According to r2SCAN on r2SCAN+rVV10 geometries, a surface Cu atom (bonded to 9 Cu, and to Cl of the adsorbate; level with the adsorbate-free surface's top heavy atom; one of 2 alike) beside intact adsorbed SiCl3 on pristine Cu(111) (adsorbate coverage of 1.14 per nm²) has a ground-state partial charge on Cu from Bader analysis of 0.08 e and a Q_Bader of Cu (final state, incl. core-hole charge) of 0.58 e.
According to r²SCAN, Cl on O's site next to a vacancy of Cu in Cu2O (Pn-3m) (charge 0, atom: Cu with 1 O at 1.85 Å and 1 Cl at 2.15 Å, 2.1 Å from the defect) has a ground-state q_Bader(Cu) of 0.50 e and a Δq_Bader(Cu) relative to the pristine bulk of -0.05 e.
At the r²SCAN level, Cu diffusing interstitially in trinickel silicide (Pm-3m) shows a copper Bader net charge in the minimum-energy state of 0.10 e, a Cu magnetic moment in the lowest-energy configuration of 0.01 μB, a ground-state relaxation volume of 20.0 Å^3, a d_min(Cu-Ni) in the lowest-energy configuration of 2.47 angstrom and a d_min(Cu-Si) in the lowest-energy configuration of 2.57 angstrom.
According to r2SCAN (VASP), Cu on Au's site at the coherent twin boundary on (111) in Au (Fm-3m) has a Q_Bader(Cu), site nearest the fault plane of 0.5 e, a minimum Cu–Au separation for the site nearest the fault plane of 2.863 angstrom, an off-center displacement of Cu at the site closest to the fault plane of 0.00 angstrom, a Bader charge of Cu far from the fault of 0.5 e, a shortest nearest-neighbour distance d(Cu–Au) at a site remote from the fault of 2.857 angstrom and an off-center displacement of Cu far from the fault of 0.00 angstrom.